DFT results

Q: What does rev-vdW-DF2 give for H_i⁰ in trigonal Sc2YN3 (space group P-3m1) (36-atom cell, chemical potentials of the pure elements) (remark: doubtful: it includes the strain energy of another functional's geometry)?
A: The ΔEf is 0.76 eV.

Q: What does AM05 give for N_C⁰ in trigonal Zr3CN2 (space group P-3m1) (36-atom cell, chemical potentials of the pure elements) (remark: doubtful: it includes the strain energy of another functional's geometry)?
A: The ΔEf is -1.90 eV.

Q: What does r2SCAN+D4 give for Vac_Te⁰ (next to 4 Mg) in trigonal ZnCdMgTe3 (space group P3m1) (48-atom cell, chemical potentials of the pure elements) (remark: doubtful: it includes the strain energy of another functional's geometry)?
A: The ΔEf is 4.09 eV.

Task: estimate the GGA-PBEsol result for a neutral Nb-on-In antisite in NbIn3N4 (space group Pm-3m) (32-atom cell, from the pure elements).
Answer: ΔEf -3.36 eV

Q: What does rVV10 give for Vac_Te⁰ (site 1 of 3) in monoclinic ordered Bi2Se1.5Te1.5 (space group Cm) (30-atom cell, chemical potentials of the pure elements)?
A: The ΔEf is 1.56 eV.

Q: What does PET-MAD-S 1.6 (machine-learned potential) give for Vac_Se⁰ (site 6 of 7) in trigonal W3NbSSe7 (space group P3m1) (36-atom cell, chemical potentials of the pure elements) (remark: doubtful: it includes the strain energy of another functional's geometry)?
A: The ΔEf is 3.40 eV.

Q: What does PET-OMat-S (machine-learned potential) give for Vac_H⁰ in rock-salt lithium hydride (lithium-rich, 54 atoms/cell)?
A: The ΔEf is 0.37 eV.

Q: What does GGA-PBEsol give for Au_Th⁰ in tetragonal Al2Au2Th (space group P4/nmm) (30-atom cell, chemical potentials of the pure elements)?
A: The ΔEf is 3.75 eV.

Task: estimate the PBE+D3(BJ) result for Vac_S⁰ (site 2 of 4) in trigonal ordered Hf0.75Zr0.25S2 (space group P-3m1) (36-atom cell, chemical potentials of the pure elements).
Answer: ΔEf 4.07 eV

Task: estimate the GGA-PBE result for Vac_Al⁰ (site 2 of 2) in orthorhombic ordered Sc0.25In0.375Al0.375N (space group Cmm2) (32-atom cell, chemical potentials of the pure elements).
Answer: ΔEf 8.79 eV

Q: What does MACE-MPA-0 (machine-learned potential) give for Te_i⁰ in trigonal GaLaTe3 (space group P3m1) (35-atom cell, chemical potentials of the pure elements) (remark: doubtful: it includes the strain energy of another functional's geometry)?
A: The ΔEf is 0.98 eV.

Task: estimate the GGA-PBEsol result for Vac_Lu⁰ in cubic Laves phase Al2Lu (aluminum-rich, 24 atoms/cell) (remark: doubtful).
Answer: ΔEf 0.84 eV

Q: What does GGA-PBE give for Vac_Nb⁰ in tetragonal BNbO4 (space group I4_1/amd) (36-atom cell, chemical potentials of the pure elements)?
A: The ΔEf is 16.67 eV.

Task: estimate the DFT-LDA result for a neutral N interstitial in TaNbC2 (space group P4/mmm) (32-atom cell, from the pure elements).
Answer: ΔEf 3.41 eV

Task: estimate the r²SCAN result for Vac_Ge⁰ (site 5 of 9) in monoclinic ordered Ge0.9Si0.1 (space group Cm) (silicon-rich, 30 atoms/cell) (remark: doubtful).
Answer: ΔEf 2.60 eV

Task: estimate the PBE+D3 result for P_Al⁰ in tetragonal ordered Ga0.5Al0.5P (space group P-4m2) (32-atom cell, chemical potentials of the pure elements).
Answer: ΔEf 3.03 eV

Task: estimate the PBE+D3 result for a neutral N vacancy in GaAlNAs (space group R3m) (28-atom cell, from the pure elements) (remark: doubtful: it includes the strain energy of another functional's geometry).
Answer: ΔEf 0.51 eV

Task: estimate the GGA-PBEsol result for Vac_Hf⁰ in rutile hafnium oxide (hafnium-rich, 24 atoms/cell).
Answer: ΔEf 17.69 eV

Task: estimate the PET-OMat-S (machine-learned potential) result for a neutral Sb-on-As antisite (site 2 of 2) in Al2AsSb (space group C222) (24-atom cell, from the pure elements).
Answer: ΔEf 0.80 eV

Task: estimate the MACE-MPA-0 (machine-learned potential) result for Vac_Li⁰ in trigonal lithium hexafluorohafnate (space group P-31m) (27-atom cell, chemical potentials of the pure elements).
Answer: ΔEf 5.58 eV

Task: estimate the vdW-DF result for a neutral Bi interstitial in NaBiF6 (space group Fm-3m) (32-atom cell, from the pure elements) (remark: doubtful: it includes the strain energy of another functional's geometry).
Answer: ΔEf -5.51 eV

Q: What does r²SCAN give for Ru_Al⁰ in tetragonal AlRu2Ti (space group P4/mmm) (32-atom cell, chemical potentials of the pure elements)?
A: The ΔEf is 2.67 eV.

Task: estimate the DFT-LDA result for H_i⁰ in orthorhombic ruthenium diboride (boron-rich, 24 atoms/cell) (remark: doubtful: it includes the strain energy of another functional's geometry).
Answer: ΔEf 1.06 eV

Task: estimate the MACE-MPA-0+D3(BJ) (machine-learned potential) result for Vac_Mg⁰ in rhombohedral ordered Mg0.5Zn0.5O (space group R-3m) (28-atom cell, chemical potentials of the pure elements).
Answer: ΔEf 6.54 eV

Q: What does MACE-MPA-0 (machine-learned potential) give for a neutral O interstitial in Ge5Si2 (space group P-1) (28-atom cell, Ge-rich)?
A: The ΔEf is -2.09 eV.

Task: estimate the PBE+D3 result for Li_i⁰ in wurtzite gallium phosphide (space group P6_3mc) (gallium-rich, 36 atoms/cell) (remark: doubtful: it includes the strain energy of another functional's geometry).
Answer: ΔEf 0.40 eV

Measurements on Si (Fd-3m) find a vacancy formation energy of 3.6 eV (error 0.5 eV).
Q: What does GGA-PBE give for a neutral Si vacancy in diamond cubic Si (space group Fd-3m) (32-atom cell, from the pure elements)?
A: The ΔEf is 3.75 eV.

Q: What does rev-vdW-DF2 give for O_i⁰ in alpha-rhodium(III) oxide (rhodium-rich, 40 atoms/cell) (remark: doubtful: it includes the strain energy of another functional's geometry)?
A: The ΔEf is 3.91 eV.

Task: estimate the GGA-PBEsol result for a neutral C vacancy (site 3 of 4) in TaNb2C3 (space group P2/m) (24-atom cell, from the pure elements).
Answer: ΔEf 0.50 eV

Q: What does RPBE give for a neutral In-on-Al antisite in InAlP2 (space group P-4m2) (32-atom cell, from the pure elements) (remark: doubtful: it includes the strain energy of another functional's geometry)?
A: The ΔEf is 1.13 eV.

Task: estimate the revTPSS result for Si_Ge⁰ (site 4 of 4) in triclinic ordered Sn0.25Si0.25Ge0.5 (space group P1) (32-atom cell, chemical potentials of the pure elements) (remark: doubtful: it includes the strain energy of another functional's geometry).
Answer: ΔEf 0.16 eV

Q: What does rev-vdW-DF2 give for Vac_Te⁰ (site 1 of 3) in trigonal ordered W0.75Mo0.25Se1.25Te0.75 (space group P3m1) (36-atom cell, chemical potentials of the pure elements)?
A: The ΔEf is 1.92 eV.